Calculated properties

When the complex formed by substitutional tungsten on the hafnium site and hydrogen in an interstitial position (W_Hf–H_i) in ordered Hf0.5Zr0.5O2 (space group Pc) (polar orthorhombic phase, Hf and Zr in alternate (001) planes, charge +1, spin 1, about C1 symmetry, nucleus: Hf with 7 O at 2.04 to 2.26 Å, 3.48 Å from the atom with the most spin) is calculated with r2SCAN on HSE06 geometries (remark: hardly checked against measurements for such a metal; the isotropic part lacks core polarization), the Hf-177 isotropic HFCC is 6.35 MHz and the ¹⁷⁷Hf anisotropic hyperfine parameter b (A∥ = a + 2b) is 0.33 MHz.

When substitutional tungsten on the hafnium site (W_Hf) in Hf1 O2 (space group Pca2_1) (charge -3, spin 1/2, about C1 symmetry, nucleus: Hf with 7 O at 2.06 to 2.20 Å, 3.48 Å from the atom with the most spin) is calculated with HSE (remark: hardly checked against measurements for such a metal; the electron may be partly the host's own; the isotropic part lacks core polarization), the Hf-177 isotropic HFCC is 12.3 MHz and the ¹⁷⁷Hf anisotropic hyperfine parameter b (A∥ = a + 2b) is 0.39 MHz.

When the complex formed by substitutional germanium on the aluminum site and substitutional hafnium on the aluminum site (Ge_Al–Hf_Al) in alpha-Al2O3 (charge +1, spin 1/2, about C3 symmetry, nucleus: Hf with 6 O at 2.03 to 2.06 Å, part of the defect, 2.78 Å from the atom with the most spin) is calculated with HSE (remark: this charge is never the stable one; the isotropic part lacks core polarization), the Hf-177 isotropic HFCC is -15.1 MHz and the ¹⁷⁷Hf anisotropic hyperfine parameter b (A∥ = a + 2b) is 0.43 MHz.

We ran r2SCAN on HSE06 geometries on the complex formed by substitutional hafnium on the germanium site and hydrogen in an interstitial position (Hf_Ge–H_i) in α-quartz GeO2 (charge 0, spin 1/2, about C1 symmetry, nucleus: Hf with 4 O at 1.91 to 2.02 Å, part of the defect, 3.07 Å from the atom with the most spin) (remark: this charge is never the stable one; the isotropic part lacks core polarization) and found that its Hf-177 isotropic HFCC is 53.1 MHz and its ¹⁷⁷Hf anisotropic hyperfine parameter b (A∥ = a + 2b) is 5.46 MHz.